Computed values

formula, space group, case, functional, remark, result
NbV₂C₂, "R3̄m, #166", sulfur in an interstitial position (Sᵢ), r2SCAN, -, Eb of one added S atom -1.38 eV; effective volume of one added sulfur atom 13.8 Å³; total magnetic moment of the cell with one extra S atom relative to the pristine cell 0.00 μ_B
Zr4InN2, Cmcm, interstitial S, r2SCAN, with the framework broken, Eb of one added S atom -0.74 eV
Hf5Ge4, Pnma, interstitial S, r2SCAN, -, Eb of one added S atom -0.85 eV; effective volume of one added sulfur atom 16.9 Å³; total magnetic moment of the cell with one extra S atom relative to the pristine cell 0.00 μ_B
TaW, Cmmm, interstitial S, r2SCAN, -, Eb of one added S atom -1.57 eV; effective volume of one added sulfur atom 18.7 Å³; total magnetic moment of the cell with one extra S atom relative to the pristine cell 0.00 μ_B
Cr₅N₆, "P6₃/mcm, #193", sulfur in an interstitial position (Sᵢ), r2SCAN, may include the filling of a band, Eb of one added S atom -5.01 eV
FeCo₄Ga, "C2/m, #12", sulfur in an interstitial position (Sᵢ), r2SCAN, with the framework broken, Eb of one added S atom -2.52 eV
Al₂GeO₅, "Pnnm, #58", sulfur in an interstitial position (Sᵢ), r2SCAN, with the framework broken, Eb of one added S atom -3.01 eV
ScHf₆N₈, "Fm3̄m, #225", sulfur in an interstitial position (Sᵢ), r2SCAN, -, Eb of one added S atom -3.61 eV; effective volume of one added sulfur atom 11.8 Å³; total magnetic moment of the cell with one extra S atom relative to the pristine cell 0.00 μ_B
Hf₃BN₂, "Immm, #71", sulfur in an interstitial position (Sᵢ), r2SCAN, "with one N atom pushed out of its site, with the framework broken", Eb of one added S atom -2.46 eV
Ta₄Nb₂C₅, "C2/m, #12", sulfur in an interstitial position (Sᵢ), r2SCAN, -, Eb of one added S atom -1.09 eV; effective volume of one added sulfur atom 13.2 Å³; total magnetic moment of the cell with one extra S atom relative to the pristine cell 0.00 μ_B
Ta₄AlC₃, "P6₃/mmc, #194", sulfur in an interstitial position (Sᵢ), r2SCAN, -, Eb of one added S atom -0.71 eV; effective volume of one added sulfur atom 14.1 Å³; total magnetic moment of the cell with one extra S atom relative to the pristine cell 0.00 μ_B
Nb₃Al₂C, "P4₁32, #213", sulfur in an interstitial position (Sᵢ), r2SCAN, with one C atom pushed out of its site, Eb of one added S atom -3.18 eV; effective volume of one added sulfur atom 18.1 Å³
CoGa₂Al₆, "P6̄2m, #189", sulfur in an interstitial position (Sᵢ), r2SCAN, -, Eb of one added S atom 0.34 eV; effective volume of one added sulfur atom 26.1 Å³; total magnetic moment of the cell with one extra S atom relative to the pristine cell 0.00 μ_B
Y₄C₇, "P2₁/c, #14", sulfur in an interstitial position (Sᵢ), r2SCAN, -, Eb of one added S atom -0.88 eV; effective volume of one added sulfur atom 21.3 Å³; total magnetic moment of the cell with one extra S atom relative to the pristine cell 0.00 μ_B
Sc₈C₄N, "R3̄m, #166", sulfur in an interstitial position (Sᵢ), r2SCAN, -, Eb of one added S atom 3.87 eV; effective volume of one added sulfur atom 11.2 Å³; total magnetic moment of the cell with one extra S atom relative to the pristine cell 0.02 μ_B
Hf3N, R-3c, interstitial S, r2SCAN, -, Eb of one added S atom 1.71 eV; effective volume of one added sulfur atom 13.1 Å³; total magnetic moment of the cell with one extra S atom relative to the pristine cell 0.00 μ_B
Cu₁₃Ge₂, "P1̄, #2", sulfur in an interstitial position (Sᵢ), r2SCAN, with the framework broken, Eb of one added S atom -1.75 eV
gamma-pentaniobium trisilicide, -, sulfur in an interstitial position (Sᵢ), r2SCAN, -, Eb of one added S atom 2.96 eV; effective volume of one added sulfur atom 9.1 Å³; total magnetic moment of the cell with one extra S atom relative to the pristine cell 0.00 μ_B
GdZrCu₄Si₄, "P4/mmm, #123", sulfur in an interstitial position (Sᵢ), r2SCAN, -, Eb of one added S atom -2.35 eV; effective volume of one added sulfur atom 25.4 Å³; total magnetic moment of the cell with one extra S atom relative to the pristine cell 0.00 μ_B
Hf₄CN₃, "R3̄m, #166", sulfur in an interstitial position (Sᵢ), r2SCAN, "with one N atom pushed out of its site, with the framework broken", Eb of one added S atom -4.78 eV
A15 Nb3Si, Pm-3n, interstitial S, r2SCAN, with the framework broken, Eb of one added S atom -0.78 eV
LaPd₂Al₁₀, "Fmmm, #69", sulfur in an interstitial position (Sᵢ), r2SCAN, -, Eb of one added S atom 0.46 eV; effective volume of one added sulfur atom 21.2 Å³; total magnetic moment of the cell with one extra S atom relative to the pristine cell 0.00 μ_B
ordered PbZr₀.₅Ti₀.₅O₃, "P4mm, #99", sulfur in an interstitial position (Sᵢ), r2SCAN, with one O atom pushed out of its site, Eb of one added S atom -2.88 eV; effective volume of one added sulfur atom 17.4 Å³
Mo₈Ga₄₁, "R3̄, #148", sulfur in an interstitial position (Sᵢ), r2SCAN, with the framework broken, Eb of one added S atom 0.74 eV